Computed values

According to DFT-r2SCAN, intermetallic Nb₃Mo₂Ru (No. 65) has a bare plasma frequency ωpl of 5.20 eV, a √⟨v_F²⟩ of 5.32 ×10⁵ m/s, a λ × ρ0 of 10.9 ×10⁻¹⁶ Ω m², a smallest principal plasma frequency of 5.11 eV, a maximum plasma frequency of 5.34 eV and a ρλ along the most favorable axis of 10.6 ×10⁻¹⁶ Ω m².
At the DFT-r2SCAN level, Bi1 Ge1 O6 Ti1 (No. 163) shows an interband imaginary permittivity ε″ at 3 eV of 3.4 and an interband imaginary permittivity ε″ at 5 eV of 5.0.